Simulation summary

## InGaZnO4 with an amorphous structure, Zn atom (bonded to 4 O; 2.27 Å from the defect) at an O vacancy (charge +2; the missing O was bonded to 1 In, 1 Ga and 1 Zn; nearest metals Zn at 2.3 Å, In at 2.6 Å, Ga at 2.7 Å, Zn at 3.2 Å and In at 3.4 Å)
DFT-r2SCAN results
remark: such values missed their lab check; a learned potential made the glass
⁶⁷Zn NQCC (C_Q): 32.7 MHz
EFG asymmetry parameter η: 0.21

## non-crystalline Ga-Zn oxide of metal composition Ga:Zn = 1:2, Zn atom (bonded to 4 O at 1.95 to 2.02 Å), pristine structure from quench run 2
DFT-r2SCAN results
remark: such values missed their lab check; a learned potential made the glass
⁶⁷Zn NQCC (C_Q): 7.0 MHz
EFG asymmetry parameter η: 0.67

## amorphous In-Ga-Zn oxide (In:Ga:Zn = 1:1:4), Zn atom (bonded to 4 O and 1 H; to 4 O without the defect; 2.23 Å from the defect) at an O vacancy holding one H (charge -1; as H on metal; the missing O was bonded to 1 In and 3 Zn; nearest metals Zn at 1.6 Å, Zn at 1.8 Å, In at 2.0 Å, Zn at 2.1 Å and Zn at 3.5 Å)
LAK on r2SCAN geometries results
remark: such values missed their lab check; a learned potential made the glass; it may ionize in a larger cell; metals trap two of the electrons, and in HSE06 such forms are almost never as stable as charge +1
⁶⁷Zn NQCC (C_Q): -20.0 MHz

## amorphous In-Zn oxide (In:Zn = 1:3), Zn atom (bonded to 4 O at 1.89 to 2.11 Å), defect-free, quenched sample 2
r2SCAN with semicore states results
remark: such values missed their lab check; a learned potential made the glass
⁶⁷Zn NQCC (C_Q): 27.7 MHz

## amorphous 1:3:6 indium-gallium-zinc oxide, Zn atom (bonded to 3 O; 2.74 Å from the defect) at an O vacancy (charge 0; the missing O was bonded to 4 Zn; nearest metals Zn at 1.6 Å, Zn at 1.7 Å, Zn at 1.8 Å, Zn at 1.9 Å and Zn at 2.7 Å)
LAK on r2SCAN geometries results
remark: such values missed their lab check; a learned potential made the glass
⁶⁷Zn NQCC (C_Q): 46.3 MHz

## amorphous Ga-Zn oxide (Ga:Zn = 1:1), Zn atom (bonded to 4 O; 3.76 Å from the defect) at an O vacancy (charge 0; the missing O was bonded to 1 Ga and 2 Zn; nearest metals Ga at 1.4 Å, Zn at 1.6 Å, Zn at 2.2 Å, Ga at 3.1 Å and Ga at 3.5 Å)
DFT-r2SCAN results
remark: such values missed their lab check; a learned potential made the glass
⁶⁷Zn NQCC (C_Q): 23.7 MHz
EFG asymmetry parameter η: 0.46

## amorphous In-Zn oxide (In:Zn = 1:5), Zn atom (bonded to 4 O; 3.89 Å from the defect) at an O vacancy holding one H (charge +1; as H on metal; the missing O was bonded to 4 Zn; nearest metals Zn at 2.0 Å, Zn at 2.1 Å, Zn at 2.2 Å, Zn at 2.6 Å and Zn at 3.6 Å)
DFT-r2SCAN results
remark: such values missed their lab check; a learned potential made the glass; includes a lasting rearrangement of the glass
⁶⁷Zn NQCC (C_Q): -23.8 MHz
EFG asymmetry parameter η: 0.12

## amorphous 4:1:1 indium-gallium-zinc oxide, Zn atom (bonded to 4 O; to 5 O without the defect; 3.53 Å from the defect) at interstitial H (charge -1; as a hydroxyl; nearest metals Ga at 2.5 Å, In at 2.6 Å, In at 2.7 Å, Ga at 2.8 Å and In at 3.1 Å)
DFT-r2SCAN results
remark: such values missed their lab check; a learned potential made the glass; metals trap two of the electrons, and in HSE06 such forms are almost never as stable as charge +1; includes a lasting rearrangement of the glass
⁶⁷Zn NQCC (C_Q): -30.0 MHz
EFG asymmetry parameter η: 0.17

## non-crystalline In-Zn oxide of metal composition In:Zn = 1:1, Zn atom (bonded to 4 O at 1.95 to 2.04 Å), pristine structure from quench run 3
LAK on r2SCAN geometries results
remark: such values missed their lab check; a learned potential made the glass
⁶⁷Zn NQCC (C_Q): 17.1 MHz

## amorphous 5:1:6 indium-gallium-zinc oxide, Zn atom (bonded to 4 O; 3.57 Å from the defect) at an O vacancy holding two H (charge +2; as one H on metal and a hydroxyl; the missing O was bonded to 2 In and 1 Ga; nearest metals Ga at 1.7 Å, In at 2.1 Å, Zn at 3.2 Å, In at 3.3 Å and Zn at 3.4 Å)
LAK on r2SCAN geometries results
remark: such values missed their lab check; a learned potential made the glass
⁶⁷Zn NQCC (C_Q): -18.4 MHz

## amorphous 3:1:2 indium-gallium-zinc oxide, Zn atom (bonded to 4 O at 1.94 to 2.03 Å), pristine structure from quench run 3
HSE06 on r2SCAN geometries results
remark: such values missed their lab check; a learned potential made the glass
⁶⁷Zn NQCC (C_Q): 21.5 MHz

## amorphous 2:1:2 indium-gallium-zinc oxide, Zn atom (bonded to 4 O at 1.89 to 2.01 Å), pristine structure from quench run 1
DFT-r2SCAN results
remark: such values missed their lab check; a learned potential made the glass
⁶⁷Zn NQCC (C_Q): 25.3 MHz
EFG asymmetry parameter η: 0.83

## amorphous In-Ga-Zn oxide (In:Ga:Zn = 10:1:1), Zn atom (bonded to 5 O; 3.06 Å from the defect) at interstitial H (charge -1; as H on metal; nearest metals In at 2.0 Å, In at 2.0 Å, In at 2.5 Å, In at 3.0 Å and Zn at 3.1 Å)
LAK on r2SCAN geometries results
remark: such values missed their lab check; a learned potential made the glass; usually not the lowest form at this charge
⁶⁷Zn NQCC (C_Q): 23.1 MHz

## non-crystalline Ga-Zn oxide of metal composition Ga:Zn = 1:5, Zn atom (bonded to 4 O; 3.73 Å from the defect) at an O vacancy holding one H (charge +1; as H on metal; the missing O was bonded to 4 Zn; nearest metals Zn at 1.7 Å, Zn at 2.1 Å, Zn at 2.8 Å, Zn at 3.2 Å and Zn at 3.6 Å)
LAK on r2SCAN geometries results
remark: such values missed their lab check; a learned potential made the glass; includes a lasting rearrangement of the glass
⁶⁷Zn NQCC (C_Q): 21.7 MHz